{"formula": "wüstite (iron monoxide)", "xc": "EV93", "magnetic moment [μB per atom]": 2.0}
{"formula": "CuGe2P3", "sg": "Cc", "xc": "DFT (r2SCAN)", "formation energy [eV per atom]": -0.1}
{"formula": "intermetallic IrRhNiAl3", "sg": "P3m1", "case": "neutral nickel vacancy, 36-atom host supercell", "xc": "DFT (PBEsol)", "density of states within about 0.4 eV of the Fermi level [states/eV per atom]": 0.438}
{"formula": "intermetallic MgNbRuAl", "sg": "F-43m", "case": "(110)-oriented surface, t_film = 8.8 Å", "xc": "WC", "remark": "doubtful: it includes the strain energy of another functional's geometry", "surface energy [J/m²]": 2.1}
{"formula": "La8As5S3", "sg": "R-3m", "xc": "WC", "formation energy [eV per atom]": -1.9}
{"formula": "Ca3Pd2Au", "case": "(110) film, about 7 Å thick", "xc": "DFT (r2SCAN)", "density of states within about 0.2 eV of the Fermi level [states/eV per atom]": 0.293}
{"formula": "CrB-type manganese monoboride", "case": "(100)-oriented surface, t_film = 8.7 Å", "xc": "hybrid DFT (HSE06)", "magnetic moment [μB per atom]": 1.5}
{"formula": "AgSbS", "sg": "Pnma", "case": "(100)-oriented surface, t_film = 18.5 Å", "xc": "r²SCAN+D3(BJ)-ATM", "calculated smallest direct gap [eV]": 0.697}
{"formula": "intermetallic Rh2PtIn", "sg": "P4/mmm", "case": "neutral rhodium on the indium site, 32-atom host supercell", "xc": "DFT (r2SCAN)", "mean outward shift of the defect site's first shell of neighbours [Å]": -0.058, "largest shift of a host atom [Å]": 0.082}
{"formula": "lead tin oxide (Pb3SnO6)", "sg": "R-3", "case": "(11-20)-oriented surface, t_film = 5.9 Å", "xc": "hybrid DFT (HSE06)", "calculated band gap [eV]": 2.6}
{"formula": "intermetallic NbNi2", "sg": "P6_3/mmc", "case": "(10-10)-oriented surface, t_film = 4.1 Å", "xc": "DFT (r2SCAN)", "work function [eV]": 4.1}
{"formula": "scandium nitride (Sc2N)", "sg": "P6_3mc", "xc": "HISS", "calculated band gap [eV]": 0.0}
{"formula": "silver vanadium telluride (Ag3VTe4)", "sg": "P-43m", "case": "substitutional arsenic impurity at the tellurium site, substituted fraction x = 1/16", "xc": "DFT (PBEsol)", "remark": "doubtful", "substitution energy [eV]": 0.8}
{"formula": "intermetallic Co2AgCu", "sg": "Cm", "xc": "DFT (r2SCAN)", "density of states within about 0.4 eV of the Fermi level [states/eV per atom]": 0.588, "spin polarisation near the Fermi level [%]": -56.52, "largest spin moment on one atom [μB]": 1.967}
{"formula": "intermetallic Fe9CoPt2", "sg": "P4/mmm", "xc": "DFT (PBEsol)", "density of states within about 0.4 eV of the Fermi level [states/eV per atom]": 0.828, "spin polarisation near the Fermi level [%]": -38.83, "largest spin moment on one atom [μB]": 2.819}
{"formula": "ordered Mg0.125Cd0.25Zn0.625O", "sg": "Pm", "xc": "hybrid DFT (HSE06)", "lattice constant a [Å]": 5.746, "lattice constant b [Å]": 3.323, "lattice constant c [Å]": 10.83}
{"formula": "titanium aluminum nitride (Ti6Al2N)", "sg": "Fm-3m", "case": "neutral titanium vacancy, supercell size: 36 atoms, reference: pure elements", "xc": "MACE-MPA-0 (machine-learned potential)", "formation energy [eV]": 2.5}
{"formula": "Sn4SbAs2", "sg": "I-42m", "case": "(101)-oriented surface, t_film = 15.7 Å", "xc": "DFT (r2SCAN)", "surface energy [J/m²]": 0.4}
{"formula": "sodium cadmium tin chloride (Na2CdSnCl6)", "sg": "R3", "xc": "hybrid DFT (HSE06)", "calculated widest gap near the Fermi level [eV]": 3.752, "calculated gap between filled and empty levels [eV]": 3.752}
{"formula": "intermetallic Co3PtNi2", "case": "(100)-oriented film, about 11 Å thick, orientation given in the ordered crystal's axes, with iron in place of the outermost nickel", "xc": "HISS", "remark": "doubtful: the cells may be in different spin or electronic states, so their differences needn't come from the stated change", "magnetic moment [μB per atom]": 1.7}
{"formula": "strontium nickel phosphide (SrNi6P2)", "sg": "P4/mmm", "case": "neutral phosphorus vacancy, supercell size: 36 atoms, reference: pure elements", "xc": "SevenNet-0 (machine-learned potential)", "formation energy [eV]": 2.6}
{"formula": "Zr3C2S", "sg": "P6_3/mmc", "case": "substitutional silicon impurity at the carbon site, substituted fraction x = 1/16", "xc": "MS0", "remark": "doubtful: it includes the strain energy of another functional's geometry", "substitution energy [eV]": 2.5}
{"formula": "Y8Bi3SbTe4", "sg": "R-3m", "case": "Se substituting for Te (site 1 of 2), 1 in 8", "xc": "DFT-LDA", "remark": "doubtful: it includes the strain energy of another functional's geometry", "substitution energy [eV]": -0.6}
{"formula": "Ca3La5", "sg": "P4/mmm", "case": "neutral La vacancy (site 1 of 3), 32-atom cell, La-rich", "xc": "WC", "remark": "doubtful: it includes the strain energy of another functional's geometry", "formation energy [eV]": 2.0}
{"formula": "intermetallic MgYAg", "sg": "P-62m", "xc": "LAK", "density of states within about 0.4 eV of the Fermi level [states/eV per atom]": 0.779}
{"formula": "SrAlGeH", "sg": "P3m1", "case": "substitutional mercury impurity at the aluminum site, substituted fraction x = 1/18", "xc": "DFT (r2SCAN)", "lattice constant a [Å]": 4.249, "lattice constant c [Å]": 4.995, "mean distance from the doped site to its nearest neighbour [Å]": 2.095, "change in volume per atom [%]": 0.633}
{"formula": "titanium vanadium oxide (TiVO4)", "sg": "Pnc2", "case": "neutral vanadium vacancy, supercell size: 24 atoms, reference: pure elements", "xc": "DFT-LDA", "remark": "doubtful: it includes the strain energy of another functional's geometry", "formation energy [eV]": 7.1}
{"formula": "ordered LaTe0.5Se0.25S1.25", "sg": "P1", "xc": "DFT (r2SCAN)", "calculated band gap [eV]": 0.5}
{"formula": "ordered GaSb0.5P0.5", "sg": "Pmc2_1", "xc": "B3LYP", "remark": "doubtful: it includes the strain energy of another functional's geometry", "energy of mixing from GaP and GaSb in the P63mc structure [meV/atom]": 57.60}
{"formula": "intermetallic Nb2Pd", "sg": "I4/mcm", "case": "(101)-oriented surface, t_film = 4.0 Å", "xc": "AM05", "work function [eV]": 3.7}
{"formula": "AlGaSeSTe", "sg": "Cc", "xc": "WC", "remark": "doubtful", "hole mass (harmonic mean over directions) [m_e]": 0.576}
{"formula": "ordered Mg0.5Zn0.5O", "sg": "Pmc2_1", "case": "(010)-oriented surface, t_film = 5.6 Å", "xc": "DFT (r2SCAN)", "mean distance to the nearest neighbour [Å]": 1.886, "distance between the film's outermost nuclei [Å]": 3.732, "shortest distance between two atoms [Å]": 1.876}